Calculated properties

wurtzite-structure GaN containing 16.7 at.% magnesium and 16.7 at.% titanium relative to total cations, (0001) film at +2% biaxial strain, one quasi-random Ga32Mg8Ti8N48 cell by LDA (remark: the same calculation in r2SCAN+rVV10 missed its lab check) → optical dielectric constant normal to the c-axis 6.33, optical dielectric constant along the c-axis 6.58
In-substituted wurtzite Zn0.67Mg0.33O (cation-site fraction 4.17%) with compensating cation vacancies (cation-site fraction 2.08%), stress-free, one quasi-random Zn29Mg16In2O48 cell by r2SCAN+rVV10 (remark: this method missed its lab check) → optical dielectric constant normal to the c-axis 3.68, optical dielectric constant along the c-axis 3.75